CuZnTi₄N₃ (P3m1) / r2SCAN meta-GGA / average volume per atom 11.4 Å³ per atom
Ag₂ZnBe₃Al₂Te₈ (P-4) / r²SCAN+rVV10 / average volume per atom 26.8 Å³ per atom
NiGeAs (Pmn2₁) / r2SCAN meta-GGA / average volume per atom 15.6 Å³ per atom
HfNbC2 (R-3m) / r2SCAN meta-GGA / average volume per atom 11.8 Å³ per atom